DFT results

According to r2SCAN+rVV10, CaGa2As2(10-14) with a CuSe2(010) overlayer has a shortest interatomic distance across the interface of 2.42 angstrom and an interface dipole Δ of 1.27 eV.